Cleavage fracture on a (0001) plane decorated with Zn_Ru substitutional defects in Ru (#194) (Zn areal density 3.95 nm⁻², i.e. 1 per 4 in-plane primitive cells, uncharged cell, interlayer spacing 2.13 Å at the cut) was studied in RPBE on rescaled r2SCAN geometries (remark: not checked against measurements; may be of another magnetic state), where its W_sep(with Zn) − W_sep(pure) per Zn atom for rigid cleavage equals -1.26 eV, its maximum traction under rigid separation (estimated at the r2SCAN peak-traction opening) equals 29.9 GPa and its relative change in maximum cleavage stress with respect to the pristine crystal, estimated at the separation where the r²SCAN traction peaks equals -14.3 %.